Calculated properties

Crystal, Symmetry, Case, Theory, Remark, Result
Sr2RuN2, I4/mmm, -, MACE-MPA-0 (machine-learned potential), -, mean atomic volume 19.4 A^3/atom
1T-palladium diselenide, -, -, MACE-MPA-0 (machine-learned potential), -, lowest zone-center optical phonon frequency (negative if imaginary) 100.3 cm^-1
TaVAsP, Imm2, -, r²SCAN, -, ρ_calc 9.160 g/cm³; ⟨dNN⟩ 2.457 Å; lattice parameter a 3.258 Å; lattice parameter b 3.359 Å; unit cell dimension c 11.19 Å; average distance from the V site to its 6 nearest neighbors 2.470 Å
HfSn2O6, P-31m, +1.2% uniaxial strain along [0001], PET-MAD-S 1.6+D3(BJ) (machine-learned potential), without LO-TO splitting, highest phonon wavenumber at q = 0 (without LO–TO splitting) 735 cm^-1